DFT results

rock-salt GeTe by revPBE+D3 -> unit cell dimension a 5.881 angstrom [experiment: a = 6.01 Å (β, rock-salt, high-temperature phase, stable above 630-700 K)]